Simulation summary

- Cs2RbPtO2 in Pnnm: r2SCAN+rVV10 energy above the convex hull 20 meV atom⁻¹, cohesive energy 3.44 eV per atom, ρ_calc 6.01 g/cm³, formation energy E_f calculated with spin–orbit coupling (SOC) -1.070 eV per atom
- KYRuH6 in #216: DFT-r2SCAN average Bader volume of K 15.7 Å3, average Bader volume of Y 15.8 Å3, average Bader volume of Ru 16.6 Å3, average Bader volume of H 8.1 Å3
- layered Cs3Sb2I9: DFT-HSE06 calculated band gap 1.84 eV; vs measured: band gap = 2.05 eV (layered perovskite)
- NiPdCu2 in #123: DFT-r2SCAN Ni 3d PDOS at EF (states/eV/Ni atom) 1.13, Pd 4d PDOS at EF (states/eV/Pd atom) 0.27, Cu 3d PDOS at EF (states/eV/Cu atom) 0.23
- CdZnO2 in P21: DFT-r2SCAN average net Bader charge per Cd atom 1.24 e, average net Bader charge per Zn atom 1.25 e, average net Bader charge per O atom -1.25 e
- Mn3PdS6 in #148: DFT-r2SCAN density of states at the Fermi level 0.23 per eV per atom
- Pr2Pt2In in #127: DFT-r2SCAN nearest-neighbour Pt–Pt distance 2.86 Å, shortest Pr–Pt distance 2.95 Å, shortest Pt–In distance 3.10 Å
- AgAlSnTe4 in #82: r2SCAN+rVV10 formation energy from the elements -0.30 eV per atom
- Ac2GeBr2 in #164: DFT-HSE06 calculated minimum direct band gap 0.93 eV, calculated Eg (with SOC) 0.83 eV, calculated smallest direct gap including spin–orbit coupling (SOC) 0.86 eV
- CaHfRh2 in #123: DFT-r2SCAN modulus of rigidity 48.4 GPa, Young's modulus of elasticity 127 GPa, negative ratio of transverse to axial strain 0.31, ρ_calc 9.50 g/cm³, bulk modulus of elasticity 112 GPa, universal anisotropy index A^U 0.23
- LaCuGe in #194: DFT-r2SCAN volume-specific absorption cross-section σ_abs/V of a small sphere in H₂O (400–700 nm) 15 μm²/μm³, volume-specific absorption cross-section σ_abs/V of a small sphere in H₂O (700–1350 nm) 4.9 μm²/μm³
- YPd3Ga2 in #194: DFT-r2SCAN number of 4d electrons per yttrium atom in filled states 1.9, DOS-weighted average of E − EF over occupied Y 4d states -2.77 eV, number of 4d electrons per palladium atom in filled states 9.3, DOS-weighted average of E − EF over occupied Pd 4d states -3.56 eV, number of 4s electrons per gallium atom in filled states 1.2, DOS-weighted average of E − EF over occupied Ga 4s states -6.92 eV